Simulation summary

[LAK on r²SCAN geometries] low-density amorphous structure of InGaZnO4 at 5.24 grams per cubic centimetre, In atom (bonded to 5 O; 3.90 Å from the defect) at an O vacancy holding two H (charge 0; as two H on metals; the missing O was bonded to 2 Ga and 2 Zn; nearest metals Ga at 1.8 Å, Zn at 2.1 Å, Ga at 2.7 Å, Zn at 2.7 Å and Zn at 3.6 Å) (remark: such values missed their lab check, which had only other elements; a learned potential made the glass; includes a lasting rearrangement of the glass): ¹¹⁵In nuclear quadrupole coupling constant (C_Q) = 157 MHz
[DFT (PBEsol)] face-centered cubic cobalt, substitutional P impurity (remark: the same calculation in RPBE missed its lab check): principal value of the isotropic elastic dipole tensor, P (positive = expansive) = -2.2 eV
[DFT (r2SCAN)] polar o-ZrO2 with 6.25% of the cations replaced by Mg and 3.12% of the O sites left vacant as compensation, zero external stress, one Zr30Mg2O62 SQS supercell, one domain, index 1 for the long axis and 3 for the polar axis, pointing along P relative to fluorite (remark: not checked against measurements): C44 = 66 GPa, C55 = 63 GPa, C66 = 88 GPa
[B2GP-PLYP-D3(BJ)//ωB97X-D3(BJ)] the gas-phase ion-pair formation e⁻ + GaMe2(OAc) → GaMe2⁺ + OAc⁻ + e⁻ (remark: not checked against measurements): minimum energy thermochemically required for the reaction at 0 K = 7.74 eV
[r²SCAN+rVV10] hydroxylated monoclinic ZrO2(001), with 7.5 bridging OH per nm², etch step *Zr + *OH + HBr(g) → *Zr-Br + H2O(g) (HBr turning OH into H2O), cell area 1.07 nm²: ΔZPE_ads (before reaction) = 0.05 eV, ZPE correction to the reaction energy (separated reactants → separated products) = 0.04 eV
[ωB97M-V//ωB97X-D3(BJ)] the gas-phase dissociative electron attachment e⁻ + HfCl(NMe2) → Hf(NMe2) + Cl⁻ (remark: not checked against measurements; the spin-orbit correction may lower a closed shell slightly too much): minimum energy thermochemically required for the reaction at 0 K = 1.65 eV
[LAK on r²SCAN geometries] amorphous 5:1:6 indium-gallium-zinc oxide, Zn atom (bonded to 4 O at 1.93 to 2.02 Å), defect-free, melt-quenched sample 1 (remark: such values missed their lab check; a learned potential made the glass; the sign means little, as η is near 1): ⁶⁷Zn quadrupolar coupling constant C_Q = -14.6 MHz
[DFT (r2SCAN)] β-gallium oxide [C2/m], Li–Li defect pair (Li_Ga–Li_Ga), most favourable atomic arrangement for each defect charge (remark: the pair may not be bound; its two charges lie on unlike sites or axes; not checked against measurements): transition level (-1/-3) above E_v = 1.30 eV, pressure derivative of the (-1/-3) level position above the valence-band maximum = -3 meV/GPa, rate of change with pressure of E_C − E_T for the (-1/-3) level = 48 meV/GPa
[PBEsol + Landauer transport] Zn at the Σ3 (112)[1-10] symmetric tilt grain boundary (coherent twin) in bcc Mo, substituting for Mo, 8.22 solute atoms per nm² (remark: the same calculation in r2SCAN missed its lab check on pure metals' clean boundaries; may not be converged): solute-induced increase in specific grain boundary resistance = 0.368 fΩ m², ASR (area-specific resistance) = 1.02 fΩ m², R̄ = 55.8 %, ballistic Landauer conductance per unit area = 0.5485 ×10¹⁵ S/m²
[r²SCAN-D4//ωB97X-D3(BJ)] the gas-phase dissociative electron attachment e⁻ + WF5(NCO) → WF4(NCO)⁻ + F (remark: not checked against measurements): minimum energy thermochemically required for the reaction at 0 K = 2.96 eV
[rev-vdW-DF2] 4H-SiC(0001), with one OH on each top Si atom, ordered monolayer of the silanetriol C8H20O3Si (O-H* + R-Si(OH)3 → O-Si(OH)2R* + H2O, R = octyl), surface density 4.07 molecules per nm², 1 in each cell (remark: this kind of calculation missed its lab check; on the hexagonally stacked one of this polytype's two terraces; the silanes aren't cross-linked): film thickness from the topmost atom of the uncoated substrate to the topmost atom of the monolayer, ignoring hydrogen = 9.7 angstrom
[ωB97M-V/SMD//B3LYP-D4] first transition state in the aqueous cleavage of the Ge-Cl bond of Ge(OH)3-Cl by F⁻, 3 further explicit waters, etchant at 1 mol/L, associative path; at this point: Ge-F forms: Wiberg index of the scissile Ge–Cl bond to the leaving group = 0.76, charge of the central Ge in Knizia's intrinsic atomic orbital scheme = 1.60 e, net atomic charge of the leaving Cl from IAO population analysis = -0.42 e, Wiberg bond order of the Ge–F bond being formed = 0.14
[DFT (r2SCAN)] boron arsenide [F-43m], [110] tensile deformation with full transverse and shear relaxation: initial modulus of elasticity = 318 GPa
[HSE06 on r²SCAN+rVV10 geometries] 3-layer stack of InSe in AbbA BccB CbbC stacking, anion positions in capital letters, lowest atomic plane first (remark: not checked against measurements): change in average atomic-site electrostatic potential from layer 1 to layer 2 (numbered from the bottom up) = 12.1 mV, change in average atomic-site electrostatic potential from layer 2 to layer 3 (numbered from the bottom up) = -12.5 mV
[r²SCAN-D4/SMD//B3LYP-D4] the aqueous cleavage of the Ge-Ge bond of GeH(GeH3)F-GeH3 (a cluster model of germanium) by HF, 3 further explicit waters, etchant at 1 mol/L, an alternative to the lowest path found, direct path with no adduct (remark: this method missed its lab check; ωB97M-V's barriers for Ge and SiGe are far above those from measured etch rates): ΔG‡(25 °C, largest rise from reactants or any earlier minimum) = 141.2 kJ mol⁻¹
[rev-vdW-DF2] Pt(PF3)4/Cu(111), clean surface, molecular adsorption, coverage 1.14 nm⁻² (remark: the same calculation in r2SCAN+rVV10 missed its lab check; at best metastable, as a reacted form is lower in r2SCAN+rVV10): adsorption energy E_ads (negative = exothermic) = -0.39 eV
[B2GP-PLYP-D3(BJ)//ωB97X-D3(BJ)] electron-induced heterolytic cleavage SiHFBr2 → SiHBr2⁺ + F⁻ in the gas phase (remark: not checked against measurements): minimum energy thermochemically required for the reaction at 0 K = 10.67 eV
[RPBE on r²SCAN geometries] molybdenum disilicide [I4/mmm], Ni dissolved, chemical potentials bounded by the elemental phases or spontaneous vacancy formation, competing compounds not considered (remark: not checked against measurements; may not be converged with the cell's size; this route is in doubt): activation energy for interstitial diffusion at equilibrium under Mo-rich conditions, referenced to the most stable site = 4.38 eV, activation energy for interstitial diffusion at equilibrium under Si-rich conditions, referenced to the most stable site = 4.46 eV
[ωB97M-V//PBE0-D3(BJ)] gas-phase reaction AgCl(NMe3) → AgCl + NMe3 (remark: not checked against measurements): enthalpy of bond dissociation at 298 K = 123.1 kJ mol⁻¹, Gibbs free energy of reaction at 298 K and 1 bar = 78 kJ mol⁻¹, Gibbs free energy of reaction at 500 K and 1 bar = 46 kJ mol⁻¹, Gibbs free energy of reaction at 700 K and 1 bar = 14 kJ mol⁻¹
[DFT (r2SCAN)] platinum [Fm-3m], Cl interstitial, P_HCl = P_H2 = 1 bar, solid solution only, compounds not considered (remark: not checked against measurements; run without spin, though r2SCAN would give the crystal moments; the small cell strains the interstitial, raising its energy): log10 of the chlorine solubility (atoms per host atom) at 100 °C = -89.7, log10 of the chlorine solubility (atoms per host atom) at 400 °C = -52.1, log10 of the chlorine solubility (atoms per host atom) at 800 °C = -34.5
[harmonic transition-state theory on optB88-vdW//rev-vdW-DF2] elementary step SiF2CH3* + * → CH3* + SiF2* on Si-terminated TaSi2(10-12) (remark: the same calculation in rev-vdW-DF2 missed its lab check on barriers): log10 of the forward rate constant in s⁻¹ at 200 °C = 4.1, log10 of the forward rate constant in s⁻¹ at 300 °C = 5.5, log10 of the forward rate constant in s⁻¹ at 400 °C = 6.5, log10 of the backward rate constant in site⁻¹ s⁻¹ at 300 °C and unit coverages = 7.7
[r²SCAN+rVV10] M-phase (P21/c) Hf0.5Zr0.5O2 (010) film with 6 layers of metal ions and vacuum on both sides, alternate-plane Hf/Zr ordering, N-for-O substitution at 1 × (2 for 3) per 27 Å² of each face (remark: not checked against measurements; the k-mesh can miss a band edge): E_vac − E_CBM(bulk) at the surface with the higher vacuum level = 3.93 eV, E_vac − E_CBM(bulk) at the face with the lower vacuum level = 1.85 eV
[CCSD(T)//ωB97X-D3(BJ)] electron-attachment-induced CH3 loss from gas-phase C2H5I giving CH2I⁻, parent molecule: iodoethane (remark: not checked against measurements): minimum energy thermochemically required for the reaction at 0 K = 2.65 eV
[r²SCAN+rVV10] amorphous Ta2O5 surface with an OH density of 4.7 nm⁻², reaction C4H12NOSi* + H2 → C4H13NOSi + H* at a full inhibitor layer of bis(dimethylamino)dimethylsilane (bound by SiMe2(NMe2)2 + H* → SiC4H12N* + C2H7N; 3.1 per nm²), surface cell area 1.27 nm² (remark: one patch of a glass that a learned potential made; the slab has a lower form): d(H–Ta) of the new bond in the product = 1.95 angstrom
[transition-state theory on rev-vdW-DF2//r²SCAN+rVV10] silanol-terminated alpha-quartz SiO2 (0001) surface, 9.7 OH nm⁻², all geminal, etch step (*O)2SiF2 + HF(g) → (*O)SiF3 + *OH (HF breaking the Si-O back bond), 1.44 nm² supercell (remark: r2SCAN+rVV10 missed its lab check on barriers; a higher saddle may lie on the way): common logarithm of the reaction frequency per free site in s⁻¹ at 25 °C, gas supplied at 1 Torr = -11.7, common logarithm of the reaction frequency per free site in s⁻¹ at 250 °C, gas supplied at 1 Torr = -5.7, common logarithm of the reaction frequency per free site in s⁻¹ at 600 °C, gas supplied at 1 Torr = -2.5, lg(k/s⁻¹) at 25 °C, reactant already adsorbed = -11.4, lg(k/s⁻¹) at 250 °C, reactant already adsorbed = -1.3, lg(k/s⁻¹) at 600 °C, reactant already adsorbed = 4.0
[rev-vdW-DF2] one Cs atom on suspended single-layer 1H-TaS2 with two vertically aligned S vacancies, one per face, where the atom settles on the sheet (remark: the same calculation in r2SCAN+rVV10 missed its lab check): normal distance to the central plane of the 2D layer = 3.65 angstrom
[r²SCAN+rVV10] a-Al3O3N, reaction Al-N + H2O → Al-OH + H-N of one molecule with one Al-N bond, at one 1.82 Å bond picked as typical, with the attacked Al bonded to 2 O and 2 N, and the leaving N to 4 Al at angles of 106°, 115° and 127° to the bond, with the molecule beside it, before it reacts (remark: a learned potential made the glass; other bonds change too): net Bader charge of the aluminum atom under attack = 2.43 e, atoms-in-molecules (AIM) net charge of the leaving nitrogen = -2.39 e, atoms-in-molecules (AIM) net charge of the molecule's oxygen = -1.46 e, net Bader charge on the transferring H = 0.66 e
[r²SCAN ΔSCF] amorphous InZnO_x (In/Zn = 2/1), metal with a share of the trapped electrons at interstitial H (charge -1; with two electrons trapped on metals) (remark: not checked against measurements; a learned potential made the glass; without the cell's charged background, about 0.2 eV higher per unit of positive charge; most sites may ionize in a larger cell; some sites aren't minima in HSE06; most sites include a lasting rearrangement of the glass; most sites are probably less stable than at charge +1): site-averaged In 3d CLS (13 In sites, site BE minus mean In BE in the defect-free film) = -0.36 eV, lowest In 3d binding energy shift among 13 In sites with respect to the In average in the defect-free film = -0.71 eV, In 3d chemical shift with respect to the average In 3d binding energy in the defect-free film, highest of 13 sites where that atom is indium = -0.01 eV, mean In 3d core-level binding-energy shift over the 3 sites bonded to 3 O (relative to the In mean in the defect-free film) = -0.09 eV, mean In 3d core-level binding-energy shift over the 6 sites bonded to 4 O (relative to the In mean in the defect-free film) = -0.43 eV, mean In 3d core-level binding-energy shift over the 4 sites bonded to 5 O (relative to the In mean in the defect-free film) = -0.46 eV
[PBEsol on HSE06 geometries] diamond cubic silicon, Cd interstitial, charge +1, spin 1/2, about Td symmetry, nucleus: Si with 4 Si at 2.34 to 2.35 Å, 4.88 Å from the atom with the most spin, mean of 4 alike (remark: this charge is never the stable one; probably depends on the cell's size; the isotropic part lacks core polarization): A_iso(²⁹Si) = -59.3 MHz, ²⁹Si anisotropic hyperfine parameter b (with A∥ = a + 2b) = -3.64 MHz
[ωB97M-V/SMD//B3LYP-D4] attack of HF2⁻, accompanied by NH4⁺, that cleaves the Hf–O bond of Hf(OH)3-OHf(OH)3 (a molecular model of HfO2) in water, 3 additional explicit water molecules, 1 M preassociated etchant, incoming ligand binds to the metal first (remark: this method missed its lab check; the metal has fewer neighbors than in many solids, so may react far more easily than its film; the metal may hold too few waters; ωB97M-V's barriers on metals are below measured ones; forms with a further bridge, which can be much lower, were left out): gas-phase electronic contribution to the activation free energy at 25 °C = 43.9 kJ mol⁻¹, continuum solvation contribution to the Gibbs energy of activation at 25 °C = 46.4 kJ mol⁻¹, ZPE part of the Gibbs barrier (25 °C) = -5.1 kJ mol⁻¹, ΔH‡_thermal (25 °C, excl. ZPE) = -2.2 kJ mol⁻¹, −TΔS‡ at 25 °C = 4.1 kJ mol⁻¹
[harmonic transition-state theory on r²SCAN+rVV10//rev-vdW-DF2] elementary step BHOH* + * → BOH* + H* on Ru(0001) (remark: the same calculation in rev-vdW-DF2 missed its lab check on barriers): log10 of the backward rate constant in site⁻¹ s⁻¹ at 300 °C and unit coverages = 10.9
[scalar-relativistic r²SCAN] isolated neutral Be–Sr atom pair, lowest unrestricted SCF solution located: expectation value of S² at a separation of 2.4 Å = 2.07, expectation value of S² at a separation of 2.6 Å = 2.07, expectation value of S² at a separation of 2.8 Å = 0.59, expectation value of S² at a separation of 3 Å = 0.51